Simulation summary

DFT (r2SCAN) gives Sr7CaIn2Bi2 in Fmm2 an average bond length from Sr to its 12 closest atoms of 3.925 Å.